Calculations on Ag on C's site in Si2CN4 in Aea2 (with chemical potentials relative to the elements of 0 eV for Ag and 0 eV for C) with r²SCAN with HSE06 band edges + a polaron self-interaction correction (remark: the host itself is unstable; the chemical potentials are unsure; not converged with the cell's size; not checked against measurements) yield an E_f(q = -2, E_F = E_VBM) of 12.02 eV and a formation energy for E_F in the middle of the band gap of 6.25 eV. Calculations on Au at the Sb position in orthorhombic Sb2Se3 in Pnma, #62 (Wyckoff position 4c, coordinated by 6 Se at an average distance of 2.95 Å, most favourable growth conditions, Δμ_Au = -0.17 eV and Δμ_Sb = -0.71 eV relative to the elemental phases) with r²SCAN+rVV10 with HSE06 band edges (remark: not checked against measurements) yield an E_f(q = -2, E_F = E_VBM) of 2.10 eV and a formation energy for E_F in the middle of the band gap of 0.65 eV. With r²SCAN+rVV10 with HSE06 band edges, we obtain for Ca at the Mg position in ordered Mg0.75Cd0.25Te in P-43m, #215 (ordered alloy, at the chemical-potential limit that minimizes the defect formation energy, μ_Ca = -2.79 eV and μ_Mg = -1.02 eV referenced to the elements) (remark: not checked against measurements) an E_f(q = +2, E_F = E_VBM) of 1.56 eV, an E_f(q = 0, E_F = E_VBM) of 0.89 eV and a formation energy for E_F in the middle of the band gap of 0.89 eV. With r²SCAN+rVV10 with HSE06 band edges, we obtain for interstitial Ti in cristobalite-like GeSe2 in I-42d, #122 (under the most favourable growth conditions for the dopant, Δμ_Ti = -3.09 eV relative to the elemental phase) (remark: a lower state may be missing; an unsure finite-size correction; not checked against measurements) an E_f(q = +3, E_F = E_VBM) of 0.17 eV. With r²SCAN with HSE06 band edges, we obtain for interstitial Pt in ScAl7N8 in Cm (an ordered alloy, in the growth that favours it most, with chemical potentials relative to the elements of -0.39 eV for Pt) (remark: a lower state may be missing; not converged with the cell's size; the host itself is unstable; the chemical potentials are unsure; an unsure finite-size correction; not checked against measurements) an E_f(q = +4, E_F = E_VBM) of 0.73 eV and an E_f(q = +3, E_F = E_VBM) of 2.15 eV. Calculations on Re at the Hf position in ordered Hf0.5Zr0.5O2 in P-1, #2 (chemically ordered alloy, elemental reservoirs (Δμ_i = 0 for all species)) with hybrid DFT (HSE06) (remark: a hybrid suits this metal reservoir poorly; not checked against measurements) yield an E_f(q = -1, E_F = E_VBM) of 12.36 eV and an E_f(q = -3, E_F = E_VBM) of 22.42 eV. Calculations on Mn at the Ga position in Ga1 P1 (best-case growth conditions for incorporation, μ_Mn = -0.71 eV and μ_Ga = -0.54 eV with the elemental standard states as zero) with r²SCAN with HSE06 band edges (remark: not checked against measurements) yield an E_f(q = 0, E_F = E_VBM) of 1.32 eV, an E_f(q = -1, E_F = E_VBM) of 1.71 eV, an E_f(q = -2, E_F = E_VBM) of 4.41 eV and a formation energy for E_F in the middle of the band gap of 0.58 eV. Calculations on Re at the Pb position in B1 PbS (best-case growth conditions for incorporation, μ_Re = 0 eV and μ_Pb = -0.31 eV with the elemental standard states as zero) with r²SCAN+rVV10 with HSE06 band edges (remark: the defect may not keep this charge in a larger cell; not checked against measurements) yield an E_f(q = +3, E_F = E_VBM) of 1.47 eV. Calculations on Cd on Ba's site in tetragonal BaTiO3 in P4mm (in the growth that favours it most, with chemical potentials relative to the elements of 0 eV for Cd and -4.27 eV for Ba) with r²SCAN with HSE06 band edges (remark: the perfect host is probably unstable at 0 K; not checked against measurements) yield an E_f(q = +2, E_F = E_VBM) of -0.21 eV, an E_f(q = 0, E_F = E_VBM) of 0.88 eV and a formation energy for E_F in the middle of the band gap of 0.88 eV. Calculations on Se at the O position in bixbyite Sc2O3 (best-case growth conditions for incorporation, μ_Se = 0 eV and μ_O = -3.15 eV with the elemental standard states as zero) with r²SCAN with HSE06 band edges (remark: an unsure finite-size correction; not checked against measurements) yield an E_f(q = +6, E_F = E_VBM) of -5.44 eV, an E_f(q = +5, E_F = E_VBM) of -4.60 eV and an E_f(q = +4, E_F = E_VBM) of -4.23 eV. With r²SCAN with HSE06 band edges + a polaron self-interaction correction, we obtain for Ta at the Zn position in ordered inverse spinel Zn2SnO4 in P4122, #91 (Wyckoff site 4a, coordination number 6 with O ligands, mean distance 2.13 Å, optimal growth conditions for this dopant, elemental-referenced chemical potentials -3.92 eV (Ta) and -0.48 eV (Zn)) (remark: a lower state may be missing; not checked against measurements) an E_f(q = +2, E_F = E_VBM) of -3.80 eV. With r²SCAN with HSE06 band edges, we obtain for B at the O position in zircon (ZrSiO4) (best-case growth conditions for incorporation, μ_B = -0.16 eV and μ_O = -4.3 eV with the elemental standard states as zero) (remark: an unsure finite-size correction; not checked against measurements) an E_f(q = +5, E_F = E_VBM) of -11.80 eV and an E_f(q = +4, E_F = E_VBM) of -8.32 eV. Calculations on Cu at the Ge position in ordered GeSe0.25S0.75 in P-1, #2 (ordered alloy, 2i, first shell of 2 S plus 1 Se averaging 2.48 Å, optimal growth conditions for this defect, elemental-referenced chemical potentials -0.37 eV for Cu and 0 eV for Ge) with r²SCAN+rVV10 with HSE06 band edges (remark: not checked against measurements) yield an E_f(q = 0, E_F = E_VBM) of 1.03 eV, an E_f(q = -1, E_F = E_VBM) of 1.28 eV, an E_f(q = -2, E_F = E_VBM) of 3.17 eV, an E_f(q = -3, E_F = E_VBM) of 4.25 eV and a formation energy for E_F in the middle of the band gap of 0.47 eV. Calculations on interstitial Si in ordered In0.25Al0.75P in P-43m, #215 (ordered alloy, at the chemical-potential limit that minimizes the defect formation energy, μ_Si = 0 eV referenced to the element) with r²SCAN with HSE06 band edges (remark: a lower state may be missing; the guest may have taken a host atom's site; not checked against measurements) yield an E_f(q = 0, E_F = E_VBM) of 3.98 eV. With hybrid DFT (HSE06), we obtain for Nb on Zr's site in ZrO2 in Pca21 (with the pure elements as reservoirs) (remark: an unsure finite-size correction; a hybrid suits this metal reservoir poorly; not checked against measurements) an E_f(q = -5, E_F = E_VBM) of 28.67 eV. With r²SCAN with HSE06 band edges, we obtain for interstitial Fe in InAl7N8 in Cm (an ordered alloy, with chemical potentials relative to the elements of -0.11 eV for Fe) (remark: a lower state may be missing; an unsure finite-size correction; not checked against measurements) an E_f(q = +4, E_F = E_VBM) of 0.26 eV and an E_f(q = +3, E_F = E_VBM) of -0.34 eV.